Computed values

Q: What does our DFT code (r2SCAN) give for SnSe:Li ([Li] = 10^19.58 cm⁻³, growth temperature 520 °C, anion share 1) (remark: in holes, at the solubility limit)?
A: The log₁₀ of the upper limit on doping in cm⁻³ is 20.22.

Task: estimate the VASP (RPBE) result for a slab of platinum on iridium on ruthenium (0001) strained by −1.5% and held at 10000 Pa and 300 °C (remark: counted from water less hydrogen).
Answer: energy of adsorbed oxygen 2.11 eV

Task: estimate the DFT (r2SCAN) result for the (103) face of defect chalcopyrite ZnGa₂Te₄ (space group No. 82).
Answer: specific surface energy 0.40 J m-2

Task: estimate the DFT (r2SCAN) result for tetragonal ZrPt₅GaAl (space group No. 107).
Answer: formation energy from the elements -0.97 eV atom⁻¹

Q: What does DFT (r2SCAN) give for URh2Cd2 (space group I4/mmm)?
A: The calculated band gap is 0.00 eV.

Q: What does r2SCAN+rVV10 give for PbCuBS3 (space group P213)?
A: The formation energy from the elements is -0.41 eV atom⁻¹.

Task: estimate the r2SCAN+D4 result for orthorhombic ThPBr (space group No. 59).
Answer: calculated density 5.91 g/cm³

Q: What does DD-RSH-CAM give for monoclinic HfZrO₂(TeO₃)₂ (space group No. 4)?
A: The calculated electronic band gap from the dielectric-dependent range-separated hybrid DD-RSH-CAM is 5.82 eV.

Task: estimate the DFT (r2SCAN) result for LaRhSb (space group F-43m).
Answer: calculated density 7.82 g/cm³, decomposition energy (negative if stable) 130 meV/atom, cohesion energy 4.94 eV atom⁻¹ and electronic DOS g(EF) 1.74 per eV per atom

Task: estimate the DFT code (r2SCAN) result for 3C-SiC grown at T = 1800 °C with anion share 1 and doped with B to a concentration of 10^18.05 cm^-3 (remark: in holes, at the solubility limit).
Answer: log₁₀ of the upper limit on doping in cm⁻³ 18.83

Q: What does DFT (r2SCAN) give for tetragonal Pt₆Bi₂P (space group No. 139)?
A: The calculated density is 16.50 g/cm³, the decomposition energy (negative if stable) is 33 meV/atom, the cohesion energy is 4.93 eV atom⁻¹ and the electronic DOS g(EF) is 0.47 per eV per atom.

Q: What does VASP (PBEsol with hybrid band edges) give for Al/Ge co-doped 4H-SiC (N_Al = 10^17.6 cm⁻³, N_Ge = 10^19.8 cm⁻³, T_growth = 1400 °C, anion share = 1)?
A: The log₁₀ of the valence-band hole concentration in cm⁻³ is 15.69, the log10(compensating charge concentration [cm^-3]) is 12.21 and the chemical-potential supersaturation is -0.0354 eV.

Q: What does our DFT code (PBEsol) give for GaN: GaN with 4 H added, structure 7e2d38?
A: The E_rel (start = 0) is -4.31 eV.

Task: estimate the DFT (r2SCAN) result for tetragonal Ba₃Tb₈CdPd₄O₂₀ (space group No. 85).
Answer: formation energy from the elements -2.83 eV atom⁻¹

Task: estimate the DFT (r2SCAN) result for orthorhombic WReSiB (space group No. 63).
Answer: V/N 11.8 Å³ per atom

Q: What does DFT (r2SCAN) give for Rh5AuBe4 (space group P4/mmm)?
A: The calculated band gap is 0.00 eV.

Q: What does DFT (r2SCAN) give for tetragonal PaON (space group No. 129)?
A: The bulk modulus K is 246 GPa.

Q: What does DFT (r2SCAN) give for Si: silicon with 1 As and 1 C added, and 3 Si removed, structure d05191?
A: The E_rel (start = 0) is -0.55 eV.

Q: What does r2SCAN+rVV10 give for trigonal Na₃NbI₂F₆ (space group No. 147)?
A: The formation energy from the elements is -2.72 eV atom⁻¹.

Q: What does DFT (PBE) give for tetragonal Hf₂Re (space group No. 139)?
A: The calculated band gap is 0.00 eV.

Q: What does VASP (PBEsol with hybrid band edges) give for Ga-doped Ge (10^18.5 cm⁻³) grown at 700 °C (remark: in holes, at the solubility limit)?
A: The log₁₀ of the upper limit on doping in cm⁻³ is 20.49.

Q: What does HSE06, with the vacuum from r2SCAN+rVV10 give for the (0001) surface of SrTiTeO6 (space group P312) (against: Si)?
A: The HSE06 depth of the valence band maximum below the vacuum level is 5.83 eV and the depth of the HSE06 conduction band minimum below the vacuum level is 1.51 eV.

Task: estimate the VASP (PBEsol with hybrid band edges) result for BP:Be ([Be] = 10^19.3 cm⁻³, growth temperature 1100 °C, anion share 0.7).
Answer: log₁₀ of the valence-band hole concentration in cm⁻³ 19.30, log10(compensating charge concentration [cm^-3]) 16.2 and chemical-potential supersaturation 0.360 eV

Task: estimate the VASP (PBEsol) result for WS₂:Nb ([Nb] = 10^20.7 cm⁻³, growth temperature 700 °C, anion share 0.7).
Answer: log₁₀ of the valence-band hole concentration in cm⁻³ 20.70 and chemical-potential supersaturation 0.0595 eV

Q: What does our DFT code (LDA) give for Sb in Ag at 250 °C and −1 GPa (remark: positive pressure is hydrostatic tension)?
A: The impurity–vacancy binding energy is 0.406 eV, the solute–vacancy exchange barrier is 0.551 eV, the impurity relaxation volume is 7.70 Å3 and the log10 of the impurity diffusion coefficient in cm² s⁻¹ is -18.08.

Task: estimate the DFT (r2SCAN) result for Ac2PtAg (space group Pmc21).
Answer: V/N 29.5 Å³ per atom

Q: What does HSE06+D3 give for Pb2HfO6 (space group P42/mnm)?
A: The V/N is 13.2 Å³ per atom.

Task: estimate the DFT (r2SCAN) result for the (111) face of half-Heusler MgCuSn.
Answer: specific surface energy 0.98 J m-2

Q: What does r2SCAN+rVV10 give for rhombohedral Sc₂CBr₂ (space group No. 166)?
A: The magnetization M is 0.00 μ_B/atom.

Q: What does DFT (PBE) give for tetragonal Cu₂Be (space group No. 140)?
A: The formation energy from the elements is -0.05 eV atom⁻¹.

Q: What does DFT (r2SCAN) give for trigonal CaPtAl₄Si₂ (space group No. 164)?
A: The decomposition energy (negative if stable) is 7 meV/atom and the electronic DOS g(EF) is 0.22 per eV per atom.

Q: What does DFT (r2SCAN) give for orthorhombic Tl₂SnO₃ (space group No. 63)?
A: The calculated density is 8.40 g/cm³, the decomposition energy (negative if stable) is 110 meV/atom and the cohesion energy is 3.84 eV atom⁻¹.